First-principles data

A neutral Cu-on-Ir antisite defect in tetragonal Cu6AgIr [P4/mmm] (pure-element reservoirs, 32-atom supercell) was studied in HSE06 (remark: doubtful: it includes the strain energy of another functional's geometry), where its formation energy E_f equals -0.82 eV.
A neutral O interstitial in CdZnSnSe4 [I-4] (35-atom cell, from the pure elements) was studied in PBEsol, where its formation energy E_f equals -0.29 eV.
Within optB88-vdW, a neutral Sb vacancy (site 1 of 6) in monoclinic Ga2In5AsSb6 [Cm] (pure-element reservoirs, 42-atom supercell) (remark: doubtful: it includes the strain energy of another functional's geometry) is found to have a formation energy E_f of 1.33 eV.
A neutral Pt dopant on a Cm site in cubic CmPt2 [Fd-3m] (curium-rich environment, 24 atoms per supercell) was studied in PBEsol, where its formation energy E_f equals 3.56 eV.